Calculated properties

Compound  Case  Functional  Remark  Result
substitutional nitrogen impurity (N_O) in low-density (5.53 g cm⁻³) amorphous InGaZnO$_4$  at an O site originally bonded to Ga at 1.86 Å, Zn at 1.94 Å, In at 2.32 Å, In at 2.40 Å  DFT-r2SCAN  a learned potential made the glass; not checked against measurements, and a related check on crystals missed; the RPA puts such levels lower in energy; one site in one model  E$_c$ − ε(+/-) 0.84 eV
chlorine substituting for oxygen in amorphous indium gallium oxide with In:Ga = 1:2  at an O site originally bonded to Ga at 1.83 Å, In at 2.06 Å, In at 2.15 Å  DD-PBE0  a learned potential made the glass; not checked against measurements; one site in one model  E$_c$ − ε(+/-) 0.08 eV
interstitial oxygen in amorphous Ga$_2$O$_3$  at a site where it rests at charge 0 as a peroxide ion, with O bonded to Ga at 1.95 Å, Ga at 2.10 Å, and O bonded to Ga at 1.93 Å, Ga at 2.01 Å  DFT-r2SCAN  a learned potential made the glass; not checked against measurements, and a related check on crystals missed; a single hole may be bound too weakly; one site in one model  E$_c$ − ε(0/-) 1.61 eV; E$_c$ − ε(-/2-) 1.14 eV; ε(0/-) − E$_v$ 0.85 eV; ε(-/2-) − E$_v$ 1.32 eV
interstitial O$_2$ in a-InGaZnO with In:Ga:Zn = 1:1:2  at a site beside a void where it rests at charge 0 as a triplet O2 molecule, with O bonded to no metal, and O bonded to no metal  HSE06 (relaxed in HSE06)  a learned potential made the glass; not checked against measurements, and a related check on crystals missed; one site in one model  E$_c$ − ε(0/2-) 0.37 eV; E$_c$ − ε(0/-) 0.31 eV; E$_c$ − ε(-/2-) 0.42 eV